Simulation summary

LDA gives orthorhombic N4 Nb3 Ta1 (100) in Imm2, no. 44 (7.3 Å slab) a work function Φ of 4.4 eV.

PBEsol gives orthorhombic Ga1 Ni2 Sb1 (100) in Pmn21, no. 31 (7.3 Å slab) a work function Φ of 4.6 eV.

PBEsol predicts that monoclinic Co3 Se4 (001) in C2/m, no. 12 (10.6 Å slab) has a work function Φ of 5.1 eV.

rVV10 predicts that a sheet of Mo3 Se2 Te6 W1 (remark: doubtful) has a work function Φ of 5.0 eV.